DFT results

vdW-DF-cx run on V2NbMoC3 in R3m finished: mean density of states in a window of roughly ±0.2 eV centred on E_F = 0.577 states/eV per atom
r²SCAN run on tetragonal LaCoAl5 in P4/mmm finished: mean density of states in a window of roughly ±0.2 eV centred on E_F = 0.256 states/eV per atom, shear modulus (VRH average) = 68.33 GPa, Young's modulus (Voigt–Reuss–Hill average) = 163.0 GPa, elastic stiffness c11 = 187.5 GPa, elastic stiffness c12 = 41.22 GPa, elastic stiffness c13 = 35.86 GPa
r²SCAN run on Z phase (NbCrN) finished: mean density of states in a window of roughly ±0.2 eV centred on E_F = 0.363 states/eV per atom
r²SCAN run on Nb7Ir in I4/mmm, on the lattice of V7Ir finished: mean density of states in a window of roughly ±0.2 eV centred on E_F = 0.548 states/eV per atom
HISS run on tetragonal V2In in I4/mmm, +3% axial strain along [001] at fixed cross-section finished: mean density of states in a window of roughly ±0.2 eV centred on E_F = 0.392 states/eV per atom, Fermi velocity averaged over the Fermi surface = 6.173 10⁵ m/s, energy difference ΔE with respect to the unstrained lattice = 8.862 meV atom⁻¹, uniaxial stress σ (positive in tension) = 5.790 GPa
r²SCAN run on HfTaNb in P3m1 finished: mean density of states in a window of roughly ±0.2 eV centred on E_F = 1.236 states/eV per atom, Fermi velocity averaged over the Fermi surface = 3.297 10⁵ m/s, direction-averaged Drude plasma frequency = 5.033 eV, free-carrier plasma energy in the ab plane = 4.460 eV, c-axis Drude plasma frequency = 6.018 eV, direction-averaged ρλ = 8.082 10⁻¹⁶ Ω m²
WC run on orthorhombic In5Sn in Cmmm (remark: doubtful) finished: mean density of states in a window of roughly ±0.2 eV centred on E_F = 0.430 states/eV per atom
LDA run on monoclinic PbSi3C3Sn in Pm finished: mean density of states in a window of roughly ±0.2 eV centred on E_F = 0.258 states/eV per atom
GGA-PBEsol run on CrB-type ZrSi, uniaxial strain ε = -1.2% along [010] finished: mean density of states in a window of roughly ±0.2 eV centred on E_F = 0.277 states/eV per atom, energy difference ΔE with respect to the unstrained lattice = 2.553 meV atom⁻¹, uniaxial stress σ (positive in tension) = -3.999 GPa
EV93 run on tetragonal Ga2SbBi in P-4m2, in the In2SbBi lattice finished: mean density of states in a window of roughly ±0.2 eV centred on E_F = 0.072 states/eV per atom
WC run on tetragonal MoRh2Zn in I4/mmm, in the TaRh2Zn lattice finished: mean density of states in a window of roughly ±0.2 eV centred on E_F = 0.988 states/eV per atom, Fermi velocity averaged over the Fermi surface = 2.774 10⁵ m/s
r²SCAN+rVV10 run on RuRh in Pmma finished: mean density of states in a window of roughly ±0.2 eV centred on E_F = 1.088 states/eV per atom, Fermi velocity averaged over the Fermi surface = 4.229 10⁵ m/s
HSE run on tetragonal Pt5Au in P4/mmm, 5 GPa finished: mean density of states in a window of roughly ±0.2 eV centred on E_F = 0.654 states/eV per atom
HSE run on trigonal PbGe6Si in P3m1 finished: mean density of states in a window of roughly ±0.2 eV centred on E_F = 0.075 states/eV per atom
AM05 run on NbAl in Fd-3m, on the lattice of WAl finished: mean density of states in a window of roughly ±0.2 eV centred on E_F = 0.782 states/eV per atom
HSE run on rhombohedral Ca2Pd3Ag in R-3m finished: mean density of states in a window of roughly ±0.2 eV centred on E_F = 0.306 states/eV per atom